Computed values

DFT-HSE06 predicts that a (101) slab of Ba3Zr2Se7 (I4/mmm, no. 139) (outermost layer half a layer of Ba, subsurface Se, from the bulk band edges) has an electron affinity of 3.83 eV.
DFT-r2SCAN predicts that the (210) surface of LiCaSb (Pnma) (ending in Sb over Ca, from the bulk band edges) has an electron affinity of 3.00 eV.
DFT-HSE06 gives a (01-12) slab of Ba4TiRu3O12 (R-3m, no. 166) (outermost layer BaO, subsurface BaO, from the bulk band edges) an electron affinity of 1.53 eV.
DFT-r2SCAN predicts that a (102) slab of ordered Mg0.25Zn0.75S (I-42m, no. 121) (outermost layer MgZn3S4, subsurface MgZn3S4, from the bulk band edges) has an electron affinity of 3.45 eV.
DFT-r2SCAN gives a (001) slab of Gd2W4O15 (P21/c, no. 14) (outermost layer O, subsurface Gd and O, from the bulk band edges) an electron affinity of 1.89 eV.
DFT-HSE06 predicts that a (100) slab of MgHf2O5 (Cmcm, no. 63) (outermost layer MgHf2O5, subsurface MgHf2O5, from the bulk band edges) has an electron affinity of 0.78 eV.
r²SCAN+U gives a (10-1) slab of Ca2MnWO6 (P21/c, no. 14) (outermost layer O, subsurface O, O and Ca, from the bulk band edges) an electron affinity of 3.22 eV.
DFT-HSE06 predicts that a (0001) slab of Cs3Cr2Br9 (P63/mmc, no. 194) (outermost layer Cs, subsurface 3 Br, from the bulk band edges) has an electron affinity of 3.85 eV.